Calculations on HfSSe [P-3m1] (at 2 GPa) with HSE06@PBE yield a calculated band gap of 0.85 eV. Calculations on NaLiS2 [P3m1] with rSCAN yield a hole effective mass (harmonic mean over directions) of 1.481 mₑ. With PBE0@PBE, we obtain for In2SeS [R3m, #160] a calculated band gap of 1.57 eV. With DFT-PBE, we obtain for Ag3NbSe4 [Imm2, #44] (remark: doubtful: it includes the strain energy of another functional's geometry) a total energy with respect to the P-43m-ordered phase of 172.9 meV per atom. With DFT-r2SCAN, we obtain for Ir8GeSi7 [Cm, #8] (at the lattice parameters of Ni8GeSi7) a near-Fermi-level density of states (DOS, window half-width ≈ 0.4 eV) of 0.304 states/eV per atom. Calculations on Hf3ZrO8 [P-42m, #111] (uniaxial [001] strain of +1%) with DFT-PBEsol yield an a-axis length of 5.030 Å, a unit-cell edge length c of 5.207 Å, a density of 9.512 g/cc, a mean nearest-neighbor separation of 2.047 Å, a minimum distance from Hf to its nearest neighbors of 2.037 Å and a largest Hf–ligand distance in the first coordination shell of 2.050 Å. With DFT-PBE, we obtain for WMoSe2Te2 [Pm] a near-Fermi-level density of states (DOS, window half-width ≈ 0.4 eV) of 0.306 states/eV per atom. Calculations on MgZnSn2O6 [R3, #146] ((0001)-plane biaxial strain: +1.2%) with rigid-ion Morse (force field) yield a V/N of 11.5 Å³ per atom. Calculations on W3MoGeSi7 [Imm2, #44] ((001)-plane biaxial strain: -1.2%) with PET-OMat-S (machine-learned potential) yield a V/N of 13.6 Å³ per atom. With MACE-MPA-0 (machine-learned potential), we obtain for LaLuO3 [C2/m, #12] (uniaxial [010] strain of -0.75%) an energy relative to the unstrained structure of 0.239 meV per atom and a longitudinal stress in uniaxial tension (+) or compression (−) of -0.679 GPa. With DFT-PBE, we obtain for Ca2TiSiO6 [P4/mmm] (+0.5% uniaxial strain along [110]) a conduction-band effective mass of 0.55 mₑ. With RPBE, we obtain for LaFeZn2 [P4/mmm] (remark: not the ground state) a net magnetic moment μ of 0.52 μB/atom.